Computed values

crystal, symmetry, case, expt., functional, remark, calculated E_gap [eV]
Hg2Pb3SSe4, No. 160, -, -, r2SCANh, -, 0.75
YPd2Zn intermetallic, No. 166, -, -, DFT-HSE06, -, 0.00
indium gallium aluminum antimonide (InGaAl6Sb8), No. 8, -, -, r2SCAN0, -, 2.05
strontium bismuth lead oxide (SrBi2PbO6), No. 146, -, -, DD-r2SCANH, -, 3.35
lanthanum scandium gallium nitride (LaSc6GaN8), No. 12, -, -, AM05, -, 0.00
Pt3S5Se, No. 146, lattice fixed to that of Mo3S5Se, -, DFT-HSE06, -, 1.51
La3Pd2 intermetallic, No. 139, -, -, DFT-r2SCAN, doubtful: it relaxed to a cell whose proportions differ from the given one's by over 8%, 0.00
Mg3Sc2Co2 intermetallic, No. 12, -2.4% [001] uniaxial strain, -, DFT-PBEsol, -, 0.00
LaPd4Al3 intermetallic, No. 12, "+2% biaxial strain in (0001), no Poisson relaxation", -, DFT-HSE06, -, 0.00
γ-MoC, P-6m2, "+2% uniaxial strain along [1-100], other dimensions held", "unstrained MoC (NaCl type, Fm-3m): band gap = 0 eV (a metal, no gap)", DFT-HSE06, -, 0.00
HfMoSe3Te, No. 6, -, -, DFT-HSE06, -, 0.00
MnRu2In3 intermetallic, No. 123, -, -, DFT-PBEsol, -, 0.00